Calculated properties

Task: estimate the rev-vdW-DF2 result for Ta$_2$WVTe$_8$ [P3m1] (+1.6% (0001) biaxial strain, out-of-plane dimension fixed).
Answer: spin polarisation near the Fermi level -5.12 %, largest spin moment on one atom 0.939 μB and mean in-plane stress, positive in tension 2.098 GPa

Task: estimate the DFT-PBEsol result for Ta$_2$TiSi$_2$C$_5$ [P3m1] (ordered P3m1 structure with 40% unlike-atom pairs).
Answer: density of states within about 0.4 eV of the Fermi level 0.261 states/eV per atom and energy relative to the P3m1 order with 20% unlike pairs 39.62 meV/atom